First-principles data

amorphous SiO2 with 4.1 OH per 100 Å² of surface, reaction [C4H10O3P]* + Ru(PhEt)(Et-chd) → [C4H10O3P]Ru(PhEt)* + Et-chd (Ru(PhEt)(Et-chd) = (1-ethyl-1,4-cyclohexadiene)(ethylbenzene)ruthenium) at a full inhibitor layer of butylphosphonic acid (bound by BuPO3H2 + OH* → PC4H10O3* + H2O; 3.4 per nm²), less one molecule per cell,, surface cell area 1.45 nm² by r²SCAN+rVV10 (remark: not checked against measurements; from a constrained structure, not a true saddle; one patch of a glass that a learned potential made; the constraint may raise the top; the products lie above the transition state; the slab has a lower form) → apparent activation energy relative to the separated reactants 1.55 eV
amorphous InGaZnO4, O atom (bonded to 1 In, 2 Ga and 1 Zn at 1.85 to 2.40 Å), quenched structure 2, no defects by HSE06 on r²SCAN geometries (remark: such values missed their lab check; a learned potential made the glass) → ¹⁷O NMR quadrupolar coupling parameter C_Q 3.79 MHz